Relaxed structures from a DFT study of interstitial Ru at the 90° Shockley partial in Si (Fd-3m)

They can include metastable forms and reference structures, such as a clean host or a free molecule. Learned potentials proposed many of the starting structures, and made any amorphous part.

The defect in the dipole's cell (RuSi576), relaxed in r2SCAN:
577
Lattice="18.8602 -18.9094 0.0129 21.0645 18.9094 -0.0214 0 0 15.3992" pbc="T T T"
Si 19.655 -16.151 0.022
Si 21.839 -15.351 0.022
Si 15.083 -12.994 0.012
Si 21.742 -12.995 0.015
Si 17.303 -12.198 0.02
Si 23.924 -12.168 0.012
Si 10.545 -9.85 0.021
Si 17.267 -9.834 0.014
Si 23.893 -9.829 0.007
Si 19.492 -9.05 0.012
Si 19.52 -6.69 0.011
Si 28.314 -5.971 0.015
Si 8.258 -5.882 0.014
Si 15.071 -5.895 0.006
Si 21.747 -5.902 0.005
Si 28.327 -3.638 0.014
Si 8.186 -3.509 0.002
Si 15.167 -3.529 0.004
Si 21.849 -3.543 0.005
Si 3.683 -2.759 0.023
Si 17.441 -2.756 0.003
Si 17.738 -0.406 0.011
Si 1.097 0.396 0.033
Si 20.256 2.748 0.004
Si 7.346 2.789 0.003
Si 13.746 2.895 0.016
Si 29.298 3.433 0.038
Si 22.505 3.542 0.003
Si 15.955 3.606 0.006
Si 29.35 5.83 0.024
Si 16.016 5.941 0.008
Si 22.615 5.901 0.004
Si 18.226 6.712 0.003
Si 24.859 6.677 0.007
Si 31.592 6.662 -0.006
Si 24.891 9.044 0.006
Si 18.247 9.059 0.005
Si 13.848 9.823 0.022
Si 20.456 9.847 0
Si 27.126 9.828 0.017
Si 20.423 12.202 -0.001
Si 27.102 12.204 0.005
Si 16.015 12.943 -0.009
Si 22.632 12.993 -0.001
Si 22.54 15.351 -0.003
Si 18.112 16.113 0
Si 30.525 -2.93 0.117
Si 3.359 -0.399 0.084
Si 7.635 0.427 0.074
Si 13.822 12.155 0.05
Si 13.35 0.613 0.263
Si 30.996 -0.684 0.527
Si 11.138 0.616 1.256
Si 33.146 -0.735 1.491
Si 11.72 -3.424 1.808
Si 10.582 2.867 1.76
Si 16.339 -16.145 1.946
Si 18.538 -15.346 1.949
Si 18.432 -12.988 1.942
Si 25.027 -12.962 1.923
Si 13.92 -12.253 1.947
Si 20.637 -12.198 1.938
Si 13.898 -9.86 1.934
Si 20.6 -9.842 1.934
Si 27.184 -9.826 1.905
Si 16.138 -9.059 1.942
Si 29.402 -9.106 1.924
Si 9.426 -9.033 1.95
Si 22.807 -9.044 1.933
Si 29.389 -6.789 1.928
Si 16.168 -6.683 1.942
Si 22.83 -6.694 1.931
Si 9.433 -6.631 1.935
Si 18.415 -5.906 1.937
Si 25.044 -5.916 1.922
Si 11.687 -5.823 1.872
Si 25.129 -3.564 1.924
Si 18.517 -3.542 1.939
Si 33.723 -2.929 1.941
Si 20.767 -2.752 1.927
Si 27.343 -2.797 1.948
Si 14.057 -2.701 1.909
Si 21.044 -0.4 1.91
Si 27.6 -0.439 1.875
Si 23.316 0.387 1.858
Si 37.736 0.408 1.923
Ru 33.443 1.487 1.868
Si 23.613 2.737 1.917
Si 4.084 2.759 1.937
Si 16.967 2.756 1.935
Si 19.192 3.547 1.932
Si 25.904 3.486 1.914
Si 6.234 3.606 1.907
Si 12.715 3.73 1.921
Si 19.296 5.902 1.929
Si 25.982 5.864 1.922
Si 32.711 5.89 1.944
Si 12.737 6.037 1.929
Si 14.951 6.739 1.933
Si 21.52 6.696 1.928
Si 8.344 6.763 1.861
Si 28.264 9.031 1.942
Si 14.954 9.067 1.943
Si 21.555 9.056 1.929
Si 17.152 9.85 1.929
Si 23.78 9.845 1.929
Si 17.117 12.194 1.928
Si 23.756 12.21 1.928
Si 19.314 12.981 1.928
Si 25.979 13.008 1.931
Si 19.222 15.329 1.924
Si 21.403 16.143 1.92
Si 21.1 18.504 1.93
Si 31.58 -6.025 2.013
Si 4.836 -3.535 1.953
Si 7.059 -2.706 1.96
Si 14.53 -0.373 2.009
Si 4.487 0.413 2.005
Si 16.747 0.402 1.959
Si 30.279 2.638 2.046
Si 28.242 6.631 1.963
Si 31.539 -3.704 2.065
Si 6.798 -0.339 2.11
Si 32.513 3.539 2.072
Si 29.809 0.307 2.293
Si 11.236 -0.342 3.463
Si 34.418 0.415 3.746
Si 9.473 3.683 3.696
Si 26.089 -9.072 3.837
Si 26.089 -6.746 3.847
Si 12.793 -6.63 3.828
Si 28.304 -6.046 3.85
Si 21.843 -3.55 3.85
Si 24.068 -2.762 3.845
Si 10.659 -2.648 3.756
Si 24.287 -0.409 3.821
Si 36.651 -0.412 3.82
Si 26.503 0.36 3.769
Si 13.688 2.782 3.826
Si 22.518 3.539 3.844
Si 22.626 5.903 3.848
Si 9.453 6.007 3.763
Si 24.872 6.682 3.846
Si 24.909 9.058 3.849
Si 22.523 15.341 3.847
Si 18.125 16.144 3.847
Si 19.661 -16.144 3.875
Si 21.844 -15.342 3.874
Si 15.095 -12.989 3.871
Si 21.74 -12.991 3.864
Si 17.311 -12.194 3.866
Si 23.931 -12.195 3.858
Si 23.891 -9.852 3.855
Si 10.54 -9.848 3.877
Si 17.274 -9.835 3.862
Si 19.496 -9.052 3.859
Si 12.778 -9.03 3.852
Si 19.523 -6.695 3.857
Si 15.055 -5.869 3.865
Si 21.745 -5.903 3.854
Si 8.321 -5.801 3.869
Si 28.322 -3.739 3.855
Si 34.826 -3.599 3.893
Si 15.127 -3.492 3.87
Si 8.311 -3.387 3.858
Si 3.659 -2.767 3.869
Si 17.42 -2.743 3.865
Si 3.345 -0.406 3.876
Si 17.722 -0.393 3.92
Si 1.116 0.406 3.855
Si 13.432 0.425 3.901
Si 19.992 0.396 3.869
Si 20.269 2.748 3.853
Si 26.946 2.693 3.889
Si 34.08 2.745 3.897
Si 7.301 2.892 3.859
Si 15.903 3.554 3.856
Si 36.27 3.567 3.854
Si 29.341 5.818 3.919
Si 15.993 5.906 3.857
Si 18.208 6.69 3.852
Si 31.586 6.665 3.89
Si 11.645 6.772 3.851
Si 18.237 9.04 3.851
Si 11.64 9.091 3.856
Si 13.857 9.819 3.874
Si 20.446 9.835 3.855
Si 27.148 9.861 3.859
Si 13.841 12.142 3.903
Si 20.416 12.19 3.854
Si 27.146 12.253 3.851
Si 16.02 12.963 3.861
Si 22.622 12.984 3.851
Si 30.458 -2.881 4.013
Si 29.265 3.417 4.004
Si 7.709 0.602 4.126
Si 29.912 -0.627 4.511
Si 9.912 0.607 5.126
Si 27.696 -0.618 5.51
Si 10.451 2.851 5.628
Si 11.71 -3.434 5.741
Si 33.444 -0.415 5.684
Si 37.749 0.411 5.738
Si 8.36 6.748 5.713
Si 16.339 -16.142 5.801
Si 18.539 -15.35 5.806
Si 18.426 -12.992 5.795
Si 25.028 -12.945 5.796
Si 13.946 -12.201 5.789
Si 20.632 -12.203 5.792
Si 13.918 -9.827 5.776
Si 20.592 -9.849 5.787
Si 27.196 -9.829 5.757
Si 22.799 -9.058 5.78
Si 29.401 -9.066 5.791
Si 9.423 -9.036 5.804
Si 16.154 -9.045 5.784
Si 16.181 -6.679 5.78
Si 22.817 -6.713 5.78
Si 29.398 -6.744 5.797
Si 9.431 -6.638 5.793
Si 31.602 -6.001 5.837
Si 18.425 -5.904 5.781
Si 25.027 -5.944 5.772
Si 11.681 -5.831 5.767
Si 4.82 -3.552 5.786
Si 25.086 -3.609 5.773
Si 18.529 -3.546 5.779
Si 27.295 -2.899 5.76
Si 20.777 -2.752 5.777
Si 33.704 -2.782 5.788
Si 7.029 -2.708 5.775
Si 14.017 -2.695 5.818
Si 21.058 -0.402 5.788
Si 4.325 0.408 5.828
Si 16.589 0.407 5.844
Si 23.294 0.401 5.767
Si 16.954 2.749 5.783
Si 4.088 2.773 5.787
Si 23.584 2.751 5.785
Si 19.188 3.54 5.776
Si 25.851 3.527 5.792
Si 32.852 3.529 5.787
Si 6.244 3.63 5.803
Si 12.663 3.584 5.753
Si 12.706 5.928 5.761
Si 19.294 5.899 5.776
Si 25.965 5.892 5.783
Si 32.784 5.896 5.791
Si 14.917 6.696 5.782
Si 21.522 6.687 5.775
Si 28.222 6.666 5.815
Si 14.938 9.036 5.796
Si 21.555 9.047 5.777
Si 28.255 9.051 5.792
Si 17.144 9.819 5.776
Si 23.78 9.833 5.776
Si 17.12 12.162 5.773
Si 23.751 12.198 5.773
Si 19.309 12.984 5.777
Si 25.972 12.993 5.775
Si 19.222 15.339 5.775
Si 21.409 16.146 5.775
Si 21.136 18.513 5.765
Si 31.581 -3.679 5.885
Si 6.532 -0.373 5.887
Si 14.266 -0.334 5.946
Si 30.633 2.677 5.878
Si 31.251 0.372 6.14
Si 9.818 -0.374 7.311
Si 26.768 0.33 7.523
Si 10.409 -2.681 7.599
Si 24.447 -0.411 7.632
Si 34.519 0.374 7.606
Si 9.472 3.676 7.586
Si 9.445 5.998 7.64
Si 19.663 -16.147 7.73
Si 21.847 -15.345 7.727
Si 15.076 -12.995 7.719
Si 21.747 -12.989 7.716
Si 17.298 -12.201 7.72
Si 23.93 -12.16 7.713
Si 10.548 -9.857 7.726
Si 17.265 -9.836 7.715
Si 23.903 -9.819 7.707
Si 19.49 -9.051 7.712
Si 12.786 -9.05 7.703
Si 26.109 -9.038 7.683
Si 12.814 -6.665 7.678
Si 19.519 -6.691 7.711
Si 26.128 -6.699 7.696
Si 8.257 -5.879 7.716
Si 15.07 -5.895 7.707
Si 21.746 -5.902 7.706
Si 28.341 -5.932 7.716
Si 28.384 -3.587 7.721
Si 34.808 -3.63 7.685
Si 8.185 -3.507 7.703
Si 15.166 -3.529 7.705
Si 21.849 -3.543 7.705
Si 3.683 -2.758 7.726
Si 17.439 -2.755 7.703
Si 24.083 -2.754 7.694
Si 17.737 -0.406 7.712
Si 36.731 -0.406 7.669
Si 1.107 0.4 7.748
Si 19.974 0.398 7.693
Si 20.253 2.748 7.707
Si 27.022 2.691 7.664
Si 34.022 2.707 7.716
Si 7.35 2.79 7.701
Si 13.746 2.894 7.715
Si 29.335 3.43 7.743
Si 22.501 3.543 7.71
Si 15.954 3.605 7.705
Si 36.234 3.55 7.705
Si 29.363 5.829 7.722
Si 16.016 5.94 7.707
Si 22.614 5.901 7.706
Si 11.649 6.74 7.68
Si 18.226 6.712 7.702
Si 24.858 6.677 7.71
Si 31.608 6.653 7.712
Si 24.891 9.044 7.707
Si 11.645 9.061 7.686
Si 18.248 9.058 7.704
Si 13.851 9.825 7.721
Si 20.456 9.848 7.701
Si 27.126 9.828 7.719
Si 20.423 12.203 7.702
Si 27.102 12.204 7.706
Si 16.021 12.944 7.689
Si 22.632 12.993 7.7
Si 22.539 15.352 7.7
Si 18.106 16.137 7.693
Si 30.598 -2.852 7.841
Si 3.365 -0.398 7.792
Si 7.636 0.428 7.775
Si 13.828 12.157 7.751
Si 13.351 0.612 7.962
Si 31.145 -0.606 8.332
Si 11.138 0.616 8.955
Si 33.34 -0.597 9.37
Si 11.72 -3.423 9.508
Si 10.583 2.867 9.459
Si 16.328 -16.146 9.645
Si 18.532 -15.345 9.648
Si 18.428 -12.989 9.641
Si 25.031 -12.959 9.623
Si 13.9 -12.255 9.643
Si 20.635 -12.198 9.638
Si 13.894 -9.862 9.634
Si 20.6 -9.842 9.633
Si 27.19 -9.82 9.604
Si 16.134 -9.062 9.641
Si 29.407 -9.097 9.621
Si 9.428 -9.034 9.649
Si 22.807 -9.042 9.633
Si 29.401 -6.778 9.626
Si 16.166 -6.686 9.642
Si 22.833 -6.692 9.629
Si 9.434 -6.632 9.635
Si 18.412 -5.907 9.636
Si 25.048 -5.91 9.62
Si 11.687 -5.822 9.572
Si 25.137 -3.559 9.62
Si 18.515 -3.543 9.638
Si 33.746 -2.889 9.627
Si 20.765 -2.752 9.626
Si 27.353 -2.787 9.645
Si 14.057 -2.7 9.609
Si 21.044 -0.4 9.61
Si 27.602 -0.428 9.565
Si 23.316 0.389 9.558
Si 37.712 0.403 9.625
Si 23.619 2.738 9.617
Si 4.097 2.761 9.636
Si 16.964 2.756 9.636
Si 32.739 3.382 9.641
Si 19.188 3.548 9.633
Si 25.915 3.486 9.615
Si 6.244 3.609 9.606
Si 12.715 3.729 9.62
Si 32.723 5.8 9.629
Si 19.295 5.903 9.629
Si 25.988 5.864 9.622
Si 12.737 6.036 9.628
Si 14.952 6.737 9.632
Si 21.52 6.696 9.629
Si 8.347 6.768 9.56
Si 28.267 9.028 9.641
Si 14.955 9.064 9.641
Si 21.555 9.055 9.629
Si 17.153 9.848 9.629
Si 23.779 9.845 9.629
Si 17.117 12.191 9.627
Si 23.755 12.21 9.628
Si 19.308 12.99 9.625
Si 25.979 13.008 9.631
Si 19.209 15.341 9.62
Si 21.396 16.143 9.621
Si 21.086 18.503 9.632
Si 31.593 -6.013 9.712
Si 4.836 -3.536 9.654
Si 7.059 -2.705 9.661
Si 14.53 -0.373 9.709
Si 4.493 0.414 9.71
Si 16.747 0.402 9.659
Si 30.385 2.646 9.73
Si 28.25 6.628 9.661
Si 31.575 -3.688 9.773
Si 6.802 -0.339 9.812
Si 29.801 0.338 9.982
Si 11.236 -0.342 11.163
Si 34.254 0.339 11.401
Si 9.476 3.682 11.396
Si 26.09 -9.072 11.535
Si 12.777 -9.03 11.55
Si 26.09 -6.745 11.544
Si 12.792 -6.63 11.527
Si 28.305 -6.045 11.545
Si 28.325 -3.739 11.549
Si 21.842 -3.551 11.546
Si 24.067 -2.761 11.538
Si 10.66 -2.648 11.456
Si 24.292 -0.406 11.518
Si 36.568 -0.416 11.497
Si 26.512 0.366 11.466
Si 13.686 2.782 11.527
Si 22.518 3.539 11.541
Si 36.219 3.531 11.544
Si 22.627 5.902 11.547
Si 9.454 6.006 11.462
Si 24.874 6.681 11.544
Si 11.645 6.77 11.549
Si 24.909 9.058 11.548
Si 20.413 12.192 11.549
Si 22.62 12.984 11.55
Si 22.519 15.34 11.545
Si 18.102 16.144 11.545
Si 19.674 -16.147 11.562
Si 21.853 -15.342 11.566
Si 15.07 -13.012 11.562
Si 21.74 -12.992 11.562
Si 17.293 -12.214 11.564
Si 23.931 -12.195 11.557
Si 10.547 -9.866 11.566
Si 23.892 -9.852 11.553
Si 17.264 -9.849 11.561
Si 19.489 -9.061 11.558
Si 19.519 -6.701 11.555
Si 15.054 -5.869 11.565
Si 21.743 -5.906 11.552
Si 8.321 -5.801 11.568
Si 34.808 -3.611 11.58
Si 15.127 -3.492 11.57
Si 8.312 -3.387 11.558
Si 3.656 -2.768 11.569
Si 17.42 -2.742 11.565
Si 3.341 -0.408 11.575
Si 17.722 -0.393 11.62
Si 1.108 0.402 11.553
Si 13.432 0.425 11.601
Si 19.993 0.396 11.569
Si 20.268 2.748 11.552
Si 26.985 2.695 11.576
Si 33.991 2.704 11.55
Si 7.305 2.891 11.559
Si 15.901 3.554 11.556
Si 29.356 5.821 11.616
Si 15.993 5.906 11.557
Si 31.607 6.641 11.558
Si 18.207 6.69 11.553
Si 18.236 9.04 11.551
Si 11.639 9.089 11.554
Si 13.857 9.811 11.572
Si 20.445 9.837 11.553
Si 27.149 9.859 11.557
Si 13.84 12.131 11.599
Si 27.146 12.252 11.55
Si 16.016 12.956 11.56
Si 30.46 -2.878 11.703
Si 29.326 3.422 11.682
Si 7.713 0.602 11.827
Si 29.904 -0.622 12.176
Si 9.914 0.607 12.827
Si 27.698 -0.623 13.207
Si 10.451 2.851 13.329
Si 11.71 -3.434 13.441
Si 27.285 -2.905 13.45
Si 33.405 -0.43 13.443
Si 37.701 0.389 13.42
Si 8.359 6.744 13.412
Si 16.352 -16.157 13.467
Si 18.547 -15.357 13.481
Si 18.421 -12.998 13.49
Si 25.026 -12.947 13.495
Si 13.945 -12.203 13.486
Si 20.628 -12.207 13.489
Si 20.589 -9.852 13.485
Si 13.917 -9.828 13.473
Si 27.192 -9.834 13.455
Si 22.796 -9.062 13.477
Si 29.398 -9.073 13.488
Si 9.426 -9.042 13.491
Si 16.153 -9.047 13.483
Si 29.39 -6.753 13.493
Si 16.181 -6.68 13.479
Si 22.813 -6.716 13.477
Si 9.433 -6.642 13.489
Si 31.596 -6.017 13.53
Si 18.425 -5.905 13.48
Si 25.022 -5.948 13.468
Si 11.681 -5.831 13.466
Si 4.82 -3.553 13.484
Si 25.077 -3.611 13.466
Si 18.53 -3.547 13.477
Si 20.779 -2.752 13.475
Si 33.685 -2.794 13.48
Si 7.029 -2.709 13.473
Si 14.018 -2.695 13.518
Si 21.061 -0.402 13.486
Si 4.326 0.407 13.524
Si 16.589 0.408 13.544
Si 23.3 0.401 13.466
Si 16.954 2.75 13.483
Si 4.088 2.771 13.484
Si 23.591 2.751 13.475
Si 19.188 3.54 13.474
Si 25.861 3.525 13.473
Si 32.861 3.529 13.52
Si 6.243 3.628 13.501
Si 12.662 3.584 13.454
Si 12.705 5.928 13.46
Si 19.294 5.899 13.476
Si 25.969 5.891 13.479
Si 32.784 5.896 13.48
Si 14.916 6.695 13.483
Si 21.522 6.687 13.473
Si 28.225 6.665 13.508
Si 14.936 9.034 13.496
Si 21.555 9.047 13.475
Si 28.256 9.051 13.489
Si 17.142 9.819 13.477
Si 23.78 9.832 13.474
Si 17.117 12.161 13.473
Si 23.751 12.197 13.471
Si 19.306 12.982 13.473
Si 25.972 12.992 13.473
Si 19.216 15.337 13.468
Si 21.404 16.143 13.472
Si 21.108 18.506 13.452
Si 31.566 -3.699 13.573
Si 6.533 -0.374 13.584
Si 14.266 -0.334 13.646
Si 30.635 2.686 13.599
Si 31.208 0.37 13.817
Si 9.818 -0.374 15.011
Si 26.773 0.323 15.225
Si 10.409 -2.682 15.298
Si 24.45 -0.414 15.332
Si 34.575 0.389 15.295
Si 9.469 3.675 15.287
Si 9.444 5.997 15.34
Si 12.787 -9.051 15.401
Si 26.098 -9.055 15.381
Si 12.815 -6.666 15.378
Si 26.107 -6.721 15.394
Si 34.803 -3.628 15.377
Si 24.083 -2.756 15.393
Si 36.747 -0.442 15.389
Si 19.976 0.398 15.391
Si 27.002 2.686 15.357
Si 34.136 2.699 15.361
Si 36.303 3.552 15.375
Si 11.648 6.738 15.38
Si 11.642 9.059 15.386
